At the r2SCAN+rVV10 level, Sc2SeBr2 in R-3m, No. 166 shows a number of electrons in occupied 3d states per Sc atom of 1.9, a band center ε_3d − EF of occupied Sc states of -3.21 eV, a number of electrons in occupied 4p states per Se atom of 4.7, a band center ε_4p − EF of occupied Se states of -5.64 eV, a number of electrons in occupied 4p states per Br atom of 5.4 and a band center ε_4p − EF of occupied Br states of -5.30 eV.
At the r2SCAN+rVV10 level, InZr4Se8 in R-3m, No. 166 shows a number of electrons in occupied 5s states per In atom of 1.7, a band center ε_5s − EF of occupied In states of -3.92 eV, a number of electrons in occupied 5p states per In atom of 1.1, a number of electrons in occupied 4d states per Zr atom of 2.8, a number of electrons in occupied 4p states per Se atom of 4.5 and a band center ε_4p − EF of occupied Se states of -3.58 eV.
According to r2SCAN, TiTaNb2Mo in P21/m, No. 11 has a number of electrons in occupied 3d states per Ti atom of 2.8, a band center ε_3d − EF of occupied Ti states of -1.36 eV, a number of electrons in occupied 5d states per Ta atom of 3.9, a band center ε_5d − EF of occupied Ta states of -1.90 eV, a number of electrons in occupied 4d states per Nb atom of 4.3 and a band center ε_4d − EF of occupied Nb states of -1.83 eV.
According to r2SCAN+U+rVV10, Yb2Cu3(TeO3)4Cl4 in P-1, No. 2 has a number of electrons in occupied 5s states per Te atom of 1.4, a Te 5s-band center vs. VBM (occupied states) of -8.38 eV, a number of electrons in occupied 5p states per Te atom of 1.9, a Te 5p-band center vs. VBM (occupied states) of -4.28 eV, a number of electrons in occupied 3p states per Cl atom of 5.5 and a Cl 3p-band center vs. VBM (occupied states) of -1.79 eV.